First-principles data

Task: estimate the MACE-MPA-0+D3(BJ) (machine-learned potential) result for In<sub>2</sub>Mg<sub>2</sub>S<sub>3</sub>Te<sub>2</sub> (P-3m1, No. 164).
Answer: formation enthalpy -0.85 eV/atom

Task: estimate the MACE-MPA-0 (machine-learned potential) result for Mg<sub>2</sub>Ca<sub>2</sub>Sr<sub>2</sub>AsP<sub>3</sub> (Cm, No. 8).
Answer: formation enthalpy -1.07 eV/atom

Task: estimate the DFT (PBEsol) result for Cd<sub>2</sub>Be<sub>2</sub>SeTe<sub>3</sub> (Fmm2, No. 42).
Answer: formation enthalpy -0.37 eV/atom

Task: estimate the DFT (PBEsol) result for GeSn<sub>2</sub>SiO<sub>8</sub> (Cmm2, No. 35).
Answer: formation enthalpy -1.97 eV/atom

Task: estimate the revTPSS result for Sn<sub>2</sub>Al<sub>2</sub>Se<sub>3</sub>S (Fmm2, No. 42) (remark: doubtful: it includes the strain energy of another functional's geometry).
Answer: formation enthalpy -0.65 eV/atom

Task: estimate the DFT (PBEsol) result for Sc2HfMn (P4/mmm).
Answer: formation enthalpy 0.14 eV/atom

Q: What does DFT (PBEsol) give for In<sub>3</sub>TeIS (P3m1, No. 156)?
A: The formation enthalpy is -0.37 eV/atom.

Task: estimate the SevenNet-l3i5 (machine-learned potential) result for Co<sub>3</sub>Fe<sub>2</sub>Ge (P-3m1, No. 164).
Answer: formation enthalpy -0.19 eV/atom

Task: estimate the TM result for CuNi<sub>4</sub>Hf (F-43m, No. 216).
Answer: formation enthalpy -0.35 eV/atom

Q: What does PET-OMAD-S (machine-learned potential) give for SnIn<sub>3</sub>Ag<sub>4</sub>Sb<sub>4</sub> (Pm, No. 6)?
A: The formation enthalpy is 0.02 eV/atom.

Task: estimate the hybrid DFT (HSE06) result for AlInCu<sub>2</sub>Au<sub>2</sub>Ti<sub>2</sub> (P-4m2, No. 115).
Answer: formation enthalpy -0.31 eV/atom

Task: estimate the hybrid DFT (HSE06) result for Nb<sub>2</sub>NiO<sub>6</sub> (C2/m, No. 12).
Answer: formation enthalpy -2.43 eV/atom

Q: What does DFT-LDA give for CuAgN<sub>2</sub> (C2/m, No. 12) (remark: doubtful: it includes the strain energy of another functional's geometry)?
A: The formation enthalpy is 0.92 eV/atom.

Q: What does DFT-LDA give for Ni<sub>2</sub>CoRuSi<sub>8</sub> (P4/mmm, No. 123)?
A: The formation enthalpy is -0.49 eV/atom.

Task: estimate the hybrid DFT (HSE06) result for PbSi4C2Ge3 (Imm2).
Answer: formation enthalpy 0.33 eV/atom

Task: estimate the PET-OMAD-S (machine-learned potential) result for Au<sub>2</sub>RuOs<sub>3</sub>Sc<sub>6</sub> (I4mm, No. 107).
Answer: formation enthalpy -0.59 eV/atom

Task: estimate the PBEsol+SOC result for Li2AgAuTiS4 (I222) (remark: doubtful: it includes the strain energy of another functional's geometry).
Answer: formation enthalpy -0.90 eV/atom

Q: What does DFT (PBEsol) give for WScMg<sub>2</sub>S<sub>3</sub>O<sub>3</sub> (P1, No. 1)?
A: The formation enthalpy is -1.83 eV/atom.

Q: What does DFT (PBEsol) give for CdLi<sub>2</sub>SiSe<sub>2</sub>Te<sub>2</sub> (Fmm2, No. 42)?
A: The formation enthalpy is -0.63 eV/atom.

Q: What does DFT (PBEsol) give for FrAlS2 (C2/c)?
A: The formation enthalpy is -1.32 eV/atom.

Task: estimate the DFT (r2SCAN) result for Cd<sub>3</sub>MgTe<sub>3</sub>Se (R3m, No. 160).
Answer: formation enthalpy -0.74 eV/atom

Task: estimate the SevenNet-0 (machine-learned potential) result for IrTiGe (P-6m2, No. 187).
Answer: formation enthalpy -0.75 eV/atom

Task: estimate the SCAN+rVV10 result for LiTlS (P3m1).
Answer: formation enthalpy -0.89 eV/atom

Q: What does PET-OMAD-S (machine-learned potential) give for AlCsSe<sub>2</sub> (Ama2, No. 40)?
A: The formation enthalpy is -1.15 eV/atom.